Computed values

ordered Hf0.5Zr0.5O2 in Pc, No. 7, Si incorporated on the Hf sublattice (Si_Hf), net spin 1 μB at charge +1 and 0 μB at charge 0 by HISS (remark: it has rearranged away from the named sites; such values missed their lab check) -> emission width at 0 K (electron capture at charge +1) 0.59 eV
diamond-cubic germanium in Fd-3m, No. 227, As–C complex (As_Ge–C_Ge), net spin 1 μB at charge 0 and 0 μB at charge -1 by HISS (remark: the pair isn't bound at some charges; such values missed their lab check) -> emission width at 0 K (hole capture at charge -1) 0.15 eV
Si2N2O in Cmc21, Sb on Si's site, net spin 0 μB at charge +1 and 1 μB at charge 0 by r2SCAN (remark: such values missed their lab check) -> emission width at 0 K (electron capture at charge +1) 0.51 eV, emission width at 0 K (hole capture at charge 0) 0.57 eV
monoclinic HfO2 in P21/c, Nb on Hf's site next to interstitial H, net spin 0 μB at charge +2 and 1 μB at charge +1, in a metastable form at charge +1 by r2SCAN (remark: the pair isn't bound at some charges; such values missed their lab check) -> emission width at 0 K (electron capture at charge +2) 0.53 eV